Calculated properties

Task: estimate the transition-state theory on optB88-vdW//r2SCAN+rVV10 result for RuO4 adsorbed on a full inhibitor layer of N,N-dimethylaniline (bound by PhNMe2 → C8H10N* + ½ H2; 1.9 per nm²) on Ru(0001) (clean surface) (10 Pa gas pressure, 1.57 nm² cell) (remark: not checked against measurements; its electronic state is in doubt; with estimated vibrations).
Answer: log10 θ_eq of the intact molecule at 250 °C, neglecting reactions 0.0

Q: What does transition-state theory on optB88-vdW//r2SCAN+rVV10 give for tetrakis(dimethylamido)hafnium adsorbed on a full inhibitor layer of ethanol (bound by EtOH → C2H5O* + ½ H2; 6.7 per nm²), less one molecule per cell, on W(110) (clean surface) (10 Pa gas pressure, 1.48 nm² cell) (remark: not checked against measurements; its electronic state is in doubt; the reference layer relaxed to a lower form; with estimated vibrations)?
A: The log10 θ_eq of the intact molecule at 250 °C, neglecting reactions is -8.0.